| Compound | Symmetry | Method | Median optical transition energy [eV] | Mixing enthalpy with respect to Pmn21 AgCu<sub>2</sub>PS<sub>4</sub> and Pmn21 AgCu<sub>2</sub>AsS<sub>4</sub> [meV atom⁻¹] |
|---|---|---|---|---|
| Ag<sub>2</sub>Cu<sub>4</sub>AsPS<sub>8</sub> | Pm, #6 | hybrid DFT (HSE06) | 6.279 | 1.452 |